DFT results

compound	space group	case	theory	remark	result
tetragonal-phase (P4mm) BaTiO3(001) with SrO-terminated SrMoO3(001) top and bottom contacts shorted together	-	17 cation planes thick, ending in TiO2, cubic perovskite SrMoO3 strained to fit the film, abrupt single-domain model, planes counted from the interface that the polarization points away from	r2SCAN+rVV10	not checked against measurements	DOS at the Fermi level in cation layer 1 0.024 per eV per cation; DOS at the Fermi level in cation layer 2 0.00046 per eV per cation; DOS at the Fermi level in cation layer 3 0.0042 per eV per cation; DOS at the Fermi level in cation layer 4 7.6e-05 per eV per cation; DOS at the Fermi level in cation layer 5 0.0057 per eV per cation; DOS at the Fermi level in cation layer 6 0.00017 per eV per cation
wurtzite AlN doped with 25% Y on the cation sites	-	stress-free, single Al36Y12N48 special quasirandom structure, collective polarization reversal through the hexagonal-BN-like intermediate	LDA	the same calculation in r2SCAN+rVV10 missed its lab check; real films switch at far lower fields	intrinsic coercive field from the maximum slope of the switching path, forward 23.2 MV/cm; intrinsic coercive field from the maximum slope of the switching path, backward 21.1 MV/cm
monoclinic Hf0.5Zr0.5O2 of space group P21/c doped with Ga (3.12% of cation sites) and Sc (3.12% of cation sites), compensated by vacancies on 1.56% of O sites	-	σ = 0, single SQS configuration, Hf15Zr15GaScO63	LDA	not checked against measurements	shortest edge length of the pseudo-cubic unit cell 5.071 Å; middle pseudocubic lattice parameter 5.145 Å; longest pseudocubic lattice constant 5.220 Å
pristine molybdenum (110) substrate	-	O atom (in Cl3MoO; bonded to Mo) of the adsorbed product of the step MoOCl4 → MoOCl3* + Cl*, adsorption density 0.89 nm⁻²	PBEsol ΔSCF on r2SCAN+rVV10 geometries	not checked against measurements; the product may have lower forms	O 1s binding energy plus the adsorbate-free surface's work function minus the 1s binding energy of O bonded to Mo in gaseous MoOCl4 -4.64 eV
CdTe	F-43m	30° Shockley partial, Burgers vector 1/6⟨112⟩, line along ⟨110⟩, glide plane (111), core structure: shuffle set, without the glide set's core column, dipole array with cores 21 Å apart	r²SCAN	not checked against measurements	coefficient of ln(R/rc) in the elastic energy per unit length 0.054 eV/Å; ΔV/L, averaged over the Cd and Te cores 7.8 Å³/Å
amorphous SiO2 with 4.1 OH per 100 Å² of surface	-	reaction O-H* + Ta(NMe2)5 → O-Ta(NMe2)4* + HNMe2 (Ta(NMe2)5 = pentakis(dimethylamido)tantalum) at a full inhibitor layer of bis(dimethylamino)dimethylsilane (bound by SiMe2(NMe2)2 + H* → SiC4H12N* + C2H7N; 2.1 per nm²), less one molecule per cell,, 10 Pa gas pressure, 1.45 nm² cell	transition-state theory on ωB97M-V//r2SCAN+rVV10	not checked against measurements; one patch of a glass that a learned potential made; the reference layer relaxed to a lower form; the slab has a lower form; with estimated vibrations	lg(r_net / s⁻¹) per site, competing pathways excluded, T = 150 °C 3.8; lg(r_net / s⁻¹) per site, competing pathways excluded, T = 250 °C 3.0; lg(r_net / s⁻¹) per site, competing pathways excluded, T = 350 °C 2.3
wurtzite AlN	P63mc, hexagonal	Ru-on-Al substitution	r²SCAN	-	net atomic charge of Ru from Bader analysis, defect charge state +3 1.65 e; net atomic charge of Ru from Bader analysis, defect charge state +2 1.47 e; net atomic charge of Ru from Bader analysis, defect charge state +1 1.25 e; net atomic charge of Ru from Bader analysis, defect charge state 0 1.02 e; net atomic charge of Ru from Bader analysis, defect charge state -2 0.33 e; net atomic charge of Ru from Bader analysis, defect charge state -3 -0.24 e
amorphous gallium-zinc oxide (2:1 Ga:Zn)	-	O atom (bonded to 2 Ga and 1 Zn; 2.46 Å from the defect) at an O vacancy holding two H (charge 0; as two H on metals; the missing O was bonded to 3 Ga; nearest metals Ga at 1.6 Å, Ga at 2.2 Å, Ga at 3.1 Å, Zn at 3.2 Å and Ga at 3.3 Å)	HSE06 on r2SCAN geometries	such values missed their lab check; a learned potential made the glass	¹⁷O quadrupolar coupling constant C_Q -5.60 MHz
MoP (molybdenum phosphide)	P-6m2, hexagonal	Ru-on-P substitution	r²SCAN	not checked against measurements	heat of solution of ruthenium (references: bulk Ru and bulk P) 4.60 eV
BAs	F-43m, cubic	antiphase boundary with (110) as its boundary plane, after in-plane rigid-body translation from the ideal structure, free electron concentration 2×10²⁰ cm⁻³	LDA on r2SCAN geometries	not checked against measurements	fault energy per unit area 276 mJ/m²
CaF2 (calcium fluoride)	Fm-3m, cubic	Al-on-Ca substitution, chemical potentials referenced to the elemental phases	HSE06	not checked against measurements	formation energy with the Fermi level at midgap 1.90 eV; energetically most favorable charge state, Fermi level halfway between VBM and CBM 1 e; charge-state +1 formation energy (EF at the VB maximum) -2.82 eV; charge-state -1 formation energy (EF at the VB maximum) 13.08 eV
reaction NiO(Cp)* → Ni(Cp)* + O* on Ni(111)	-	-	r2SCAN+rVV10//rev-vdW-DF2	this method puts whole depositions too far uphill	energy of reaction with all species adsorbed separately -0.06 eV
a single Ta adatom on Cu(100)	-	-	PBEsol	the same calculation in r2SCAN+rVV10 missed its lab check on barriers; functionals disagree on its spin	lowest-barrier direction's hop activation energy 0.803 eV; surface exchange barrier 0.568 eV
YCuIn intermetallic	P-62m, hexagonal	structure optimized with r2SCAN	PBEsol + Boltzmann transport with a constant mean free path	the same calculation in r2SCAN missed its lab check; so anisotropic that a polycrystal's value can lie far from the mean	295 K Hall concentration (unsigned, from the mean Hall coefficient) 1.00 ×10²² cm⁻³; μH(295 K) per nm of mean free path 3.21 cm² V⁻¹ s⁻¹
gaseous HfCl3(OH)⁻	-	doublet, anion of: trichloro(hydroxo)hafnium	ωB97X-D3(BJ)	-	maximum bond angle θ(Cl-Hf-O) 144 deg
gaseous CF3C(O)CH2	-	-	ωB97M-V//ωB97X-D3(BJ)	not checked against measurements	adiabatic electron affinity 2.55 eV